compound & symmetry & method & remark & formation energy [eV atom⁻¹] \\
\hline
CdSnBe2Te4 & C2 & HSE & doubtful: it includes the strain energy of another functional's geometry & -0.31 \\